First-principles data

LaTl2P2S7 (space group C2/m), neutral P vacancy (next to 4 S), 24-atom cell, from the pure elements; DFT (LDA) (remark: doubtful: it includes the strain energy of another functional's geometry); formation energy E_f 3.11 eV
Ti5MnRh4 (space group #123); DFT (r2SCAN); cell volume per atom 14.4 Å^3/atom
Rb2OsCl4Br2 (space group #139); DFT (PBEsol); E_f -1.19 eV per atom
Ga2Al4P3As3 (space group P3m1), Be substituting for Al (site 4 of 4), 1 in 16; DFT (r2SCAN); theoretical largest eigenvalue gap in the neighborhood of the Fermi level 1.532 eV; theoretical HOMO-LUMO gap 0.000 eV